Computed values

InPt9TiHf (space group I4/mmm, #139) (at 2 GPa) was studied in r²SCAN, where its volumetric strain equals -0.808 %.
C26H10F4S4 (space group P2_1/c, #14) (at 1 GPa) was studied in r2SCAN+D3(BJ) (remark: doubtful: two programs disagree under rVV10), where its volumetric strain equals -5.955 %.
Within r²SCAN, ZrSc8N6 (space group R-3, #148) (at 3 GPa) is found to have a volumetric strain of -2.147 %.
CSe2 (space group P42/mnm) (at 1 GPa) was studied in HSE06+D3, where its volumetric strain equals -18.31 %.
Within r²SCAN, AgPtF6 (space group R-3, #148) (at 8 GPa) is found to have a volumetric strain of -12.19 %.
Within r²SCAN, Ga2In5As2Sb5 (space group R3m, #160) (at 1 GPa) is found to have a volumetric strain of -1.932 %.
PbSi7C3Ge5 (space group R3m, #160) (at 4 GPa) was studied in r²SCAN, where its volumetric strain equals -3.850 %.
Within HSE06, TlKI2 (space group R-3m, #166) (at 8 GPa) is found to have a volumetric strain of -27.07 %.
Ga3AlAu2Cu2Ta16 (space group I422, #97) (at 1.5 GPa) was studied in r²SCAN, where its volumetric strain equals -0.700 %.
Within HSE06+D3, C4Cl3CoO4Si (space group R3, #146) (at 3 GPa) is found to have a volumetric strain of -17.77 %.
Co6Ti4ScMg (space group I4/mmm, #139) (at 15 GPa) was studied in PBEsol, where its volumetric strain equals -8.063 %.
Pt3Mn4 (space group R3) (at 20 GPa) was studied in PBEsol (remark: not the ground state; doubtful: the cells may be in different spin or electronic states, so their differences needn't come from the stated change), where its volumetric strain equals -17.03 %.
Within r²SCAN, ordered Mo0.5W0.5N (space group P-6m2, #187) (at 20 GPa) is found to have a volumetric strain of -4.651 %.
Ge2SiC (space group R-3m) (at 1.5 GPa) was studied in r2SCAN+rVV10, where its volumetric strain equals -1.569 %.
PtCu6In (space group P-6m2) (at 10 GPa) was studied in r²SCAN, where its volumetric strain equals -5.415 %.
Within r²SCAN, SnZnPb2Te4 (space group P4/mmm, #123) (at 1 GPa) is found to have a volumetric strain of -2.259 %.